First-principles data

r2SCAN+rVV10 run on ordered Sn0.2Ge0.8Te0.8Se0.2 (R3m, rhombohedral) finished: lattice thermal conductivity along the a axis at 300 K from the Boltzmann transport equation with r2SCAN = 2.95 W/(m·K), b-axis lattice thermal conductivity at 300 K from the Boltzmann transport equation with r2SCAN = 2.95 W/(m·K), lattice thermal conductivity along the c axis at 300 K (BTE, r2SCAN) = 1.51 W/(m·K), phonon MFP at 50% of cumulative κ_L at 300 K from the Boltzmann transport equation with r2SCAN = 10.5 nm, directionally averaged lattice thermal conductivity κ_l at 300 K for a monoisotopic composition (Peierls–Boltzmann equation, r2SCAN) = 2.52 W/(m·K), fractional four-phonon contribution to the inverse lifetime of heat-carrying phonons at 300 K from Boltzmann transport theory at the r2SCAN level = 14.0 %
HSE06, intrinsic part, bands filled at 300 K run on ZnSc3C (Imma, orthorhombic) finished: spin Hall conductivity (HSE06) = 52 ħ/e S/cm, σ_SH (HSE06, spin ∥ spin current) = 45 ħ/e S/cm
AMSET without the carriers' screening of phonons (r2SCAN's bands fitted to HSE06's, with spin-orbit coupling) run on ordered Mg0.5Cd0.5O (R-3m, rhombohedral) finished: relative contribution of polar optical phonons to electron scattering in the pure crystal at 900 K = 99 %, AMSET peak σS² along the most favourable axis divided by σS² along the least favourable axis at equal n-type doping and 900 K = 1.2, AMSET power factor at 900 K and optimal electron doping along the most favourable axis = 2.8 μW/(cm K²), n-type electrical conductivity from AMSET at a carrier density of 10¹⁹ cm⁻³ and T = 900 K = 26 S/cm, AMSET carrier mobility at an n-type doping level of 10¹⁹ cm⁻³ and T = 900 K = 16 cm²/(V s)
hybrid DFT (HSE06) run on PbIn2O5 (Pnma) finished: calculated bandgap energy = 1.42 eV
DFT (r2SCAN) run on MnMg3Te4 (P-43m, cubic), temperature: 300, grain: 50 (remark: without scattering by spins) finished: lattice thermal conductivity along the most conductive direction at 300 K (BTE, r2SCAN) = 12.49 W/(m·K), directionally averaged lattice thermal conductivity κ_l at 300 K for a monoisotopic composition (Peierls–Boltzmann equation, r2SCAN) = 12.89 W/(m·K), lattice thermal conductivity along the a axis at 300 K from the Boltzmann transport equation with r2SCAN = 12.49 W/(m·K), b-axis lattice thermal conductivity at 300 K from the Boltzmann transport equation with r2SCAN = 12.49 W/(m·K), lattice thermal conductivity along the c axis at 300 K (BTE, r2SCAN) = 12.49 W/(m·K)
Boltzmann equation in r2SCAN run on CuAl5Se8 (F-43m) finished: wave-like tunneling fraction of the lattice thermal conductivity at 300 K from the Boltzmann transport equation with r2SCAN = 5.98 %, ratio of largest to smallest principal lattice thermal conductivity at 300 K from the phonon Boltzmann equation at the r²SCAN level = 1.00, minimum principal component of κ_ph(300 K) from the BTE at the r²SCAN level = 5.62 W/(m·K), mean ratio of phonon line width to phonon frequency at 300 K (DFT-BTE, r2SCAN) = 2.10 %, average κ_L at 300 K (BTE, r2SCAN) = 5.62 W/(m·K), mean phonon thermal conductivity κ_ph at 300 K and 20 nm grain size calculated with the r2SCAN functional = 1.83 W/(m·K)
DFT (r2SCAN) run on TaNiGe (Pnma) finished: K_0 = 218 GPa
r2SCAN+rVV10 run on SeF6 (R-3, rhombohedral) finished: mean atomic volume = 12.8 Å³/atom
DFT (r2SCAN) run on Zr4InTe8(0001) (P-3m1, trigonal) finished: surface energy = 0.05 J m⁻²
Boltzmann equation in r2SCAN+rVV10 run on SnZnCuAgTe4 (I-4, tetragonal) finished: wave-like tunneling fraction of the lattice thermal conductivity at 300 K from the Boltzmann transport equation with r2SCAN = 2.42 %, mean relative phonon linewidth at 300 K (dispersion-corrected r2SCAN) = 2.0 %
Boltzmann equation in r2SCAN run on CuPt-ordered Ga0.5Al0.5As finished: wave-like tunneling fraction of the lattice thermal conductivity at 300 K from the Boltzmann transport equation with r2SCAN = 0.15 %, ratio of largest to smallest principal lattice thermal conductivity at 300 K from the phonon Boltzmann equation at the r²SCAN level = 1.18, minimum principal component of κ_ph(300 K) from the BTE at the r²SCAN level = 39.22 W/(m·K), mean relative phonon linewidth at 300 K (r2SCAN) = 0.3 %, average κ_L at 300 K (BTE, r2SCAN) = 43.91 W/(m·K) [experiment: Ga0.5Al0.5As (alloy, F-43m): thermal conductivity 11 W/(m K) (alloy)]
DFT (r2SCAN) run on double perovskite TaInSr2O6 finished: K_0 = 162 GPa
r2SCAN+rVV10 run on As2P3Se9 (P21/c, monoclinic) finished: enthalpy of formation = -0.10 eV per atom
hybrid DFT (HSE06) run on CdKGeAs2 (P-1, triclinic) finished: calculated direct gap E_g^dir = 1.44 eV
r2SCAN+rVV10 run on double perovskite BiLuSr2O6(001) finished: surface energy = 1.35 J m⁻²
HSE06, on the structure from r2SCAN run on Cr3InMn2Se8 (R-3m, rhombohedral) finished: clamped-ion dielectric permittivity ε(∞) = 8.50
HSE06, on the structure from r2SCAN run on V3PaO6 (R3, rhombohedral) finished: clamped-ion dielectric permittivity ε(∞) = 8.18
DFT (r2SCAN) run on CaTlCsO3 (Cmcm, orthorhombic) finished: magnetic moment per atom = 0.00 μB per atom
r2SCAN+rVV10 run on Bi2Se3 (C2/m) finished: magnetic moment per atom = 0.00 μB per atom
DFT (r2SCAN) run on MoFeO4 (P-1, triclinic) finished: largest atomic magnetic moment = 3.45 Bohr magnetons, μ_0M = 0.58 T, min(E_non-FM) − E_FM = 5 meV per magnetic atom
r2SCAN, harmonic run on Ca3Al3NbSi2O14 (P321) finished: r2SCAN wavenumber of the lowest Γ-point optical phonon (negative when imaginary) = 72 cm-1, lowest wavenumber of the cell-doubling phonons calculated with r2SCAN (negative if imaginary) = 63 cm-1, frequency of the leading phonon instability in r²SCAN (negative, 0 if no mode is unstable) = 0 cm-1, highest lattice vibrational frequency from the r2SCAN meta-GGA = 1053 cm-1, ⟨ω_ph⟩ (r2SCAN) = 443 cm-1, upper-to-lower edge frequency ratio of the lowest phonon band gap (r2SCAN, 1 if no gap) = 1.05
Boltzmann equation in the hybrid HSE06, with Fe's mass set to 300 run on FeGa3 (P42/mnm), temperature: 300, mass of: Fe, mass: 300.0 finished: wave-like tunneling fraction of κ_L at 300 K from the HSE06 Boltzmann transport equation with one element's atomic mass altered = 3.77 %, four-phonon scattering fraction for heat-carrying phonons at 300 K (BTE, HSE06, one element's mass changed) = 3.5 %, Λ_50% of κ_L accumulation (300 K, BTE, HSE06, one element's mass changed) = 53.4 nm, a-axis phonon thermal conductivity κ_ph at T = 300 K from HSE06 Boltzmann transport with one element's mass artificially changed = 5.96 W/(m·K), b-axis lattice thermal conductivity κ_lat at 300 K with mass substitution on one element (HSE06, phonon BTE) = 5.96 W/(m·K), κ_lat,c (300 K, BTE, HSE06, mass substitution on one element) = 4.89 W/(m·K)
hybrid DFT (HSE06) run on AgZnGaTe3 (I-42d) finished: calculated direct gap E_g^dir = 1.40 eV
DFT (r2SCAN) run on AlRu2Sc(110) (Fm-3m, cubic) finished: surface energy = 2.03 J m⁻²
r2SCAN+rVV10 run on La4Ga2Sn5 (P2/m) finished: magnetic moment per atom = 0.00 μB per atom
PBEsol, for the best-conducting or the mean polarisation run on NP-SnPdLa, wavelength: 800, thickness: 10 (remark: above a zero of ε1 at 0.83 eV that is too damped to count) finished: lowest plasmon energy ħω_p (highest-conductivity or averaged polarization) = 12.15 eV
r2SCAN, harmonic run on Cr6O11 (P-1, triclinic), element: O finished: 1D u_rms(O) at 298 K (r2SCAN) = 0.065 angstrom
ensemble Monte Carlo (on r2SCAN's valleys corrected by HSE06) run on BeGeAs2 (I-42d) finished: electron drift velocity v_d at E = 100 kV/cm = 0.69 10⁷ cm/s
DFT (r2SCAN) run on RhZnLa3S7(10-11) (P63, hexagonal) (remark: may be polar) finished: surface energy = 0.75 J m⁻²
DFT (r2SCAN) run on VRh3 (Pm-3m) finished: enthalpy of formation = -0.41 eV per atom
hybrid DFT (HSE06) run on Ga2Ti2O7 (P-1) finished: calculated bandgap energy = 4.45 eV
DFT (r2SCAN) run on Zn2CaO3 (Cmc21, orthorhombic) finished: ρ = 4.54 g cm⁻³, decomposition energy (negative if stable) = 44 meV/atom, cohesive energy (E_coh) = 4.36 eV per atom